Computed values

HfH(NH)F/HfN(100) with mixed Hf/N termination was studied in rev-vdW-DF2, where its shortest adsorbate-to-substrate Hf–N bond distance equals 2.27 Å, its nearest-neighbor distance from adsorbate Hf to surface Hf equals 3.14 Å, its shortest adsorbate-to-substrate H–Hf bond distance equals 2.02 Å, its shortest adsorbate-to-substrate N–Hf bond distance equals 2.10 Å, its d_Hf–F of the adsorbed species equals 1.93 Å and its d_Hf–H of the adsorbed species equals 1.96 Å.